Computed values

r2SCAN+rVV10 predicts that WOCl3 in Imm2 has a lowest optical vibration of 47 cm⁻¹ and a highest vibration at Γ, with the longitudinal shift of 855 cm⁻¹.
r2SCAN+rVV10 gives CaCd2Sb2 in P-3m1 a lowest optical vibration of 49 cm⁻¹, a highest vibration at Γ, with the longitudinal shift of 194 cm⁻¹ and a frequency of Ca in step with its own copies of 150 cm⁻¹.
r2SCAN+rVV10 predicts that thallium bismuth selenide (TlBiSe2) in R-3m has a lowest optical vibration of 44 cm⁻¹ and a highest vibration at Γ, with the longitudinal shift of 160 cm⁻¹.
r2SCAN+D4 gives monoclinic zinc molybdate a lowest optical vibration of 95 cm⁻¹, a highest vibration at Γ, with the longitudinal shift of 903 cm⁻¹ and a total width of the hyperbolic ranges of 612 cm⁻¹.